Computed values

formula	space group	theory	VRH Poisson's ratio	longitudinal wave velocity of the polycrystalline aggregate [km s⁻¹]	isotropic aggregate VS [km s⁻¹]	θD from the mean sound velocity [K]
AlSbO3	#221	revPBE	0.251	7.302	4.213	630.0